r2SCAN predicts that the Al-C pair (Al on Rh's site and interstitial C) in Rh in Fm-3m (108-site supercell, 3.36 Å apart, sharing 3 host neighbours, C beside 6 Rh) has a shortest C-Rh distance of 1.99 Å.